crystal & theory & work of separation [J/m²] & shortest distance across [Å] & interface dipole [eV] \\
\hline
I-42d ZnSiAs2(110) on P-4m2 AlGaAs2(100) [zincblende (110)] & r²SCAN+rVV10 & 1.84 & 2.39 & 0.169 \\
LiF(100) on an ErNiSb(100) substrate & r²SCAN+rVV10 & 0.470 & 2.04 & -1.34 \\